First-principles data

Formula	Symmetry	Theory	Result
Ta-Co compound Ta₈Co	I4/mmm, No. 139	r²SCAN	mean Bader charge (Ta) 0.11 e; mean Bader charge (Co) -0.88 e
Cr-Mn-Ni compound CrMn₂Ni	P4/mmm, No. 123	r²SCAN	mean Bader charge (Cr) 0.20 e; mean Bader charge (Mn) 0.24 e; mean Bader charge (Ni) -0.68 e
magnesium indate	Cm, No. 8	r²SCAN	mean Bader charge (Mg) 1.76 e; mean Bader charge (In) 1.91 e; mean Bader charge (O) -1.39 e
MnCo5	C2/m	r²SCAN	mean Bader charge (Mn) 0.45 e; mean Bader charge (Co) -0.09 e
Zr-Ni-Ga-Bi compound Zr₂Ni₂GaBi	I-42d, No. 122	r²SCAN	mean Bader charge (Zr) 1.55 e; mean Bader charge (Ni) -1.08 e; mean Bader charge (Ga) -0.34 e; mean Bader charge (Bi) -0.61 e
Ca2Ni12As7	P-6	r²SCAN	mean Bader charge (Ca) 1.37 e; mean Bader charge (Ni) 0.06 e; mean Bader charge (As) -0.49 e
bismuth indium telluride BiIn₂Te₃	Immm, No. 71	r2SCAN+rVV10	mean Bader charge (Bi) 0.65 e; mean Bader charge (In) 0.62 e; mean Bader charge (Te) -0.63 e
tantalum aluminum nitride Ta₃AlN	Cmcm, No. 63	r²SCAN	mean Bader charge (Ta) 0.65 e; mean Bader charge (Al) -0.11 e; mean Bader charge (N) -1.85 e